First-principles data

[r²SCAN+rVV10] RuOCl2 [Immm, no. 71]: formation enthalpy = -1.0 eV/atom
[DFT-r2SCAN] ULi6O6 [R-3m, no. 166]: formation enthalpy = -2.6 eV/atom
[r²SCAN+rVV10] SnAg2BaSe4 [I222, no. 23]: formation enthalpy = -0.9 eV/atom
[DFT-r2SCAN] GaSi3C3N [Pm, no. 6]: formation enthalpy = -0.4 eV/atom
[r²SCAN+rVV10] α-SnSe [Pnma]: formation enthalpy = -0.5 eV/atom [experimental value: formation enthalpy = -88.7 kJ/mol (298.15 K)]
[DFT-r2SCAN] TiAg2TeO6 [R3, no. 146]: formation enthalpy = -1.5 eV/atom
[r²SCAN+U+rVV10] CrI2 [C2/m]: formation enthalpy = -0.6 eV/atom [experimental value: formation enthalpy = -158.2 kJ/mol (monoclinic, 298 K)]
[DFT-r2SCAN] CuAlCl4 [P-42c]: formation enthalpy = -1.4 eV/atom
[DFT-r2SCAN] Bi2Ba3O6 [P-1, no. 2]: formation enthalpy = -2.2 eV/atom
[r²SCAN+U] Cr4FeMgO8 [Cm, no. 8]: formation enthalpy = -2.4 eV/atom
[r²SCAN+U] V4Co3CaO12 [P1, no. 1]: formation enthalpy = -2.2 eV/atom
[DFT-r2SCAN] GaCuTeS [Cc, no. 9]: formation enthalpy = -0.5 eV/atom
[r²SCAN+U] MnAsO4·H2O [C2/c]: formation enthalpy = -1.5 eV/atom
[DFT-r2SCAN] Zr2O9As2 [C2/m, no. 12]: formation enthalpy = -2.5 eV/atom
[DFT-r2SCAN] HgAg2SiO4 [Fmm2, no. 42]: formation enthalpy = -1.2 eV/atom
[r²SCAN+rVV10] BiSbF8 [P21/m]: formation enthalpy = -2.6 eV/atom
[r²SCAN+rVV10] InOBr [Pmmn, no. 59]: formation enthalpy = -1.5 eV/atom
[DFT-r2SCAN] PtCa2N2 [I4/mmm, no. 139]: formation enthalpy = -0.9 eV/atom
[DFT-r2SCAN] VPtO4 [I4_1md, no. 109]: formation enthalpy = -1.7 eV/atom
[r²SCAN+U] FeLiGe2O6 [C2/c, no. 15]: formation enthalpy = -1.9 eV/atom
[DFT-r2SCAN] Pb2(SO4)F2 [C2/c]: formation enthalpy = -1.9 eV/atom
[DFT-r2SCAN] orthorhombic AgSCN: formation enthalpy = 0.2 eV/atom [experimental value: AgSCN (thiocyanate, C2/c): formation enthalpy = 21 kcal/mol, or 0.228 eV/atom (298 K)]
[r²SCAN+U] VMn2F6 [P4_2/mnm, no. 136]: formation enthalpy = -3.0 eV/atom
[DFT-r2SCAN] Lu2Ge2O7 [C2/m, no. 12]: formation enthalpy = -2.8 eV/atom
[r²SCAN+U] Sr2NiSe3O9 [P-1, no. 2]: formation enthalpy = -1.8 eV/atom
[DFT-r2SCAN] Ir2EuP2 [P3_221, no. 154]: formation enthalpy = -1.1 eV/atom
[DFT-r2SCAN] Ho3SbO3 [C2/m, no. 12]: formation enthalpy = -3.2 eV/atom
[DFT-r2SCAN] Sc5GeTe4 [I4/m, no. 87]: formation enthalpy = -1.3 eV/atom
[r²SCAN+rVV10] Bi3Ba4 [I-43d, no. 220]: formation enthalpy = -1.2 eV/atom
[DFT-r2SCAN] PbBPO5 [P3121]: formation enthalpy = -2.3 eV/atom
[DFT-r2SCAN] MgBe2N2 [P-3m1]: formation enthalpy = -1.2 eV/atom
[DFT-r2SCAN] PdSrTeO6 [P312, no. 149]: formation enthalpy = -1.5 eV/atom